Compound	Symmetry	Method	Bulk modulus [GPa]
AgNi₂Pd₄Co	P4mm	EAM (force field)	160